Simulation summary

According to r2SCAN meta-GGA, Mg₈RuPd₂ in #71 has an absorptive part of the interband relative permittivity at 0.5 eV of 60, an absorptive part of the interband relative permittivity at 0.75 eV of 30, an absorptive part of the interband relative permittivity at 1 eV of 28, an absorptive part of the interband relative permittivity at 1.25 eV of 26, an absorptive part of the interband relative permittivity at 1.5 eV of 23 and an absorptive part of the interband relative permittivity at 2 eV of 19.